Simulation summary

* Ga2O3 (gallium oxide) [C2/m, #12], monoclinic β-Ga₂O₃ type, a > c > b, β = 104°, strained along the (010) normal with no transverse strain: r²SCAN (remark: past the first instability in r2SCAN) volume change at 9% tensile strain 9.0 %, volume change at 12% tensile strain 12.0 %, volume change at 15% tensile strain 15.0 %, volume change at 18% tensile strain 18.0 %, volume change at 21% tensile strain 21.0 %, volume change at 24% tensile strain 24.0 %
* HfSi2 (hafnium silicide) [Cmcm, #63], C49 structure with c < a < b, stretched along [010], all other stresses fully relaxed: r²SCAN volume change at 30% tensile strain 13.2 %
* intermetallic CuBe [Pm-3m, #221], under uniaxial tension along [110], all other stress components relaxed: r²SCAN (remark: past the first instability in r2SCAN) volume change at 22.5% tensile strain 15.8 %, volume change at 25% tensile strain 17.5 %
* SnO2 (tin oxide) [P42/mnm, #136], rutile-type, [001] shear of (010) planes, otherwise stress-free: r²SCAN volumetric strain at a shear strain of 42% 1.6 %, volumetric strain at a shear strain of 43.8% 2.0 %, volumetric strain at a shear strain of 45.5% 2.5 %, volumetric strain at a shear strain of 47.2% 3.1 %, volumetric strain at a shear strain of 49% 4.3 %
* W [Im-3m, #229], ordered alloy formed by replacing 1 out of every 16 W atoms with Te, W15Te (Pm-3m), neutral cell, [100] uniaxial tension with lateral and shear stresses relaxed: r²SCAN volume change at 1% tensile strain 0.4 %, volume change at 2.5% tensile strain 0.9 %, volume change at 5% tensile strain 1.7 %, volume change at 7.5% tensile strain 2.5 %, volume change at 10% tensile strain 3.3 %, volume change at 12.5% tensile strain 3.9 %
* Mo [Im-3m, #229], ordered alloy formed by replacing 1 out of every 16 Mo atoms with Bi, Mo15Bi (Pm-3m), neutral cell, [100] uniaxial tension with lateral and shear stresses relaxed: r²SCAN volume change at 13.5% tensile strain 4.3 %, volume change at 15% tensile strain 4.5 %, volume change at 17.5% tensile strain 4.6 %
* PtSi (platinum silicide) [Pnma, #62], MnP-type phase, lattice parameters b < a < c, shear deformation in the (010)[100] system with relaxation of the other stresses: r²SCAN (remark: in r2SCAN the structure is unstable, or nearly so, even before it's strained) volumetric strain at a shear strain of 21% 2.8 %, volumetric strain at a shear strain of 24.5% 3.6 %, volumetric strain at a shear strain of 28% 4.3 %, volumetric strain at a shear strain of 29.8% 4.9 %
* V2AlC (vanadium aluminum carbide) [P63/mmc, #194], MAX-phase structure under uniaxial tensile stress along [2-1-10], lateral and shear stresses relaxed to zero: r²SCAN (remark: run without spin, though a magnetic state lies lower at the highest stress; past the first instability in r2SCAN) volume change at 20% tensile strain 10.5 %, volume change at 22.5% tensile strain 11.3 %, volume change at 25% tensile strain 12.1 %, volume change at 27.5% tensile strain 6.6 %
* InAs [F-43m], under a constant hydrostatic pressure of 8 GPa, in shear on (111) along [11-2], other stresses relaxed, stress and strain counted from the hydrostatic state: r²SCAN volumetric strain at a shear strain of 1.4% 0.0 %, volumetric strain at a shear strain of 3.5% 0.0 %, volumetric strain at a shear strain of 7% -0.1 %, volumetric strain at a shear strain of 10.5% -0.4 %, volumetric strain at a shear strain of 14% -0.7 %, volumetric strain at a shear strain of 17.5% -1.0 %
* TaAl3 [I4/mmm], D022 structure, under a constant hydrostatic pressure of 8 GPa, in tension along [001], other stresses relaxed, stress and strain counted from the hydrostatic state: r²SCAN (remark: past the first instability in r2SCAN) volume change at 17.5% tensile strain 13.2 %, volume change at 20% tensile strain 15.2 %, volume change at 22.5% tensile strain 17.2 %, volume change at 25% tensile strain 19.3 %, volume change at 27.5% tensile strain 21.3 %, volume change at 30% tensile strain 23.4 %
* WC (tungsten carbide) [P-6m2, #187], WC-type crystal, [2-1-13] tensile test, cell otherwise free to relax: r²SCAN volume change at 1% tensile strain 0.6 %, volume change at 2.5% tensile strain 1.5 %, volume change at 5% tensile strain 3.0 %, volume change at 7.5% tensile strain 4.6 %, volume change at 10% tensile strain 6.1 %, volume change at 12.5% tensile strain 7.6 %
* RuSi (ruthenium silicide) [Pm-3m, #221], under uniaxial tension along [210], all other stress components relaxed: r²SCAN (remark: past the first instability in r2SCAN) volume change at 21.2% tensile strain 10.7 %, volume change at 22.5% tensile strain 10.6 %
* intermetallic Al3Sc [Pm-3m, #221], L12 structure, P = 4 GPa held constant, [100] uniaxial tension, other stresses relaxed, stress and strain zeroed at the hydrostatic state: r²SCAN volume change at 1% tensile strain 0.7 %, volume change at 2.5% tensile strain 1.7 %, volume change at 5% tensile strain 3.4 %, volume change at 7.5% tensile strain 5.1 %, volume change at 10% tensile strain 6.8 %, volume change at 12.5% tensile strain 8.4 %
* ZrN [Fm-3m], in uniaxial strain normal to (110), lateral lattice held: r²SCAN volume change at 1.2% tensile strain 1.2 %, volume change at 3% tensile strain 3.0 %, volume change at 6% tensile strain 6.0 %, volume change at 9% tensile strain 9.0 %, volume change at 12% tensile strain 12.0 %, volume change at 15% tensile strain 15.0 %
* Ru [P63/mmc, #194], ordered alloy formed by replacing 1 out of every 16 Ru atoms with Ti, neutral Ru15Ti supercell, space group P-6m2, uniaxial tension along [0001], all other stress components relaxed: r²SCAN (remark: run without spin, though a magnetic state lies lower at the highest stress) volume change at 1% tensile strain 0.5 %, volume change at 2.5% tensile strain 1.4 %, volume change at 5% tensile strain 2.8 %, volume change at 7.5% tensile strain 4.4 %, volume change at 10% tensile strain 5.9 %, volume change at 12.5% tensile strain 7.3 %
* Hf [P63/mmc], in tension along [10-10], other stresses relaxed: r²SCAN (remark: past the first instability in r2SCAN) volume change at 22.5% tensile strain 6.6 %, volume change at 25% tensile strain 7.0 %, volume change at 27.5% tensile strain 7.2 %
* AlAs [F-43m], in shear on (001) along [110], other stresses relaxed: r²SCAN volumetric strain at a shear strain of 21% -0.1 %, volumetric strain at a shear strain of 24.5% -0.2 %, volumetric strain at a shear strain of 28% -0.1 %, volumetric strain at a shear strain of 31.5% 0.0 %, volumetric strain at a shear strain of 35% 0.2 %, volumetric strain at a shear strain of 38.5% 2.4 %
* intermetallic Pd2Al3 [P-3m1, #164], D5₁₃ lattice, sheared in [0001] on (11-20) with the cell free to relax all other stresses: r²SCAN (remark: the indices depend on the axes' setting, which may be turned 180° about c from the usual one) volumetric strain at a shear strain of 1.4% 0.0 %, volumetric strain at a shear strain of 3.5% 0.1 %, volumetric strain at a shear strain of 7% 0.2 %, volumetric strain at a shear strain of 10.5% 0.4 %, volumetric strain at a shear strain of 14% 0.7 %, volumetric strain at a shear strain of 17.5% 0.9 %
* intermetallic AuSn [P63/mmc, #194], NiAs-type, (10-10)[-12-10] shear, other stress components relaxed: r²SCAN (remark: past the first instability in r2SCAN) volumetric strain at a shear strain of 31.5% -0.4 %, volumetric strain at a shear strain of 33.2% -0.2 %, volumetric strain at a shear strain of 35% 0.1 %
* GaAs (gallium arsenide) [F-43m, #216], ordered alloy formed by replacing 1 out of every 8 Ga atoms with Al, F-43m Ga7AlAs8 cell, zero net charge, (111)[11-2] shear deformation with all other strains free to relax: r²SCAN volumetric strain at a shear strain of 1.4% 0.0 %, volumetric strain at a shear strain of 3.5% 0.0 %, volumetric strain at a shear strain of 7% -0.1 %, volumetric strain at a shear strain of 10.5% -0.2 %, volumetric strain at a shear strain of 14% -0.4 %, volumetric strain at a shear strain of 17.5% -0.6 %
* CdTe (cadmium telluride) [F-43m, #216], under uniaxial tension along [221], all other stress components relaxed: r²SCAN volume change at 15% tensile strain 3.7 %, volume change at 17.5% tensile strain 3.6 %, volume change at 20% tensile strain 2.4 %, volume change at 22.5% tensile strain 0.7 %, volume change at 25% tensile strain -1.9 %
* CuI [F-43m], in tension along [100], other stresses relaxed: r²SCAN (remark: past the first instability in r2SCAN) volume change at 45% tensile strain 17.9 %, volume change at 47.5% tensile strain 19.5 %, volume change at 50% tensile strain 21.3 %, volume change at 52.5% tensile strain 23.1 %, volume change at 55% tensile strain 24.9 %, volume change at 57.5% tensile strain 26.9 %
* Si2N2O [Cmc21, #36], sinoite structure, c < b < a convention, loaded in tension along [010], lateral stresses free to relax: r²SCAN volume change at 15% tensile strain 7.3 %, volume change at 17.5% tensile strain 8.1 %, volume change at 20% tensile strain 8.9 %, volume change at 22.5% tensile strain 9.5 %, volume change at 25% tensile strain 10.2 %, volume change at 27.5% tensile strain 10.9 %
* intermetallic ZrAl3 [I4/mmm, #139], D0₂₃ type, shear strain on (010) along [100], other five stress components kept at zero: r²SCAN volumetric strain at a shear strain of 1.4% 0.0 %, volumetric strain at a shear strain of 3.5% 0.1 %, volumetric strain at a shear strain of 7% 0.5 %, volumetric strain at a shear strain of 10.5% 1.2 %, volumetric strain at a shear strain of 14% 2.1 %, volumetric strain at a shear strain of 17.5% 3.1 %
* IrSi (iridium silicide) [Pnma, #62], structure type MnP, lattice parameters b < a < c, [010] tensile test under uniaxial stress conditions: r²SCAN (remark: past the first instability in r2SCAN) volume change at 30% tensile strain 4.0 %
* Mo3Si (molybdenum silicide) [Pm-3n, #223], Cr3Si-type crystal, [110] tensile test, cell otherwise free to relax: r²SCAN volume change at 1% tensile strain 0.4 %, volume change at 2.5% tensile strain 1.1 %, volume change at 5% tensile strain 2.2 %, volume change at 7.5% tensile strain 3.3 %, volume change at 10% tensile strain 4.4 %, volume change at 12.5% tensile strain 5.5 %
* SiC [F-43m, #216], fully relaxed (110)[1-10] shear deformation: r²SCAN volumetric strain at a shear strain of 42% -5.3 %, volumetric strain at a shear strain of 45.5% -6.2 %, volumetric strain at a shear strain of 49% -7.0 %, volumetric strain at a shear strain of 52.5% -7.9 %, volumetric strain at a shear strain of 56% -8.8 %
* Ge [Fd-3m], ordered alloy with Al on 1 of 16 Ge sites, neutral Ge15Al cell of symmetry F-43m, in tension along [111], other stresses relaxed: r²SCAN volume change at 15% tensile strain 10.9 %, volume change at 17.5% tensile strain 13.2 %, volume change at 18.6% tensile strain 13.9 %, volume change at 20% tensile strain 15.3 %, volume change at 22.5% tensile strain 16.8 %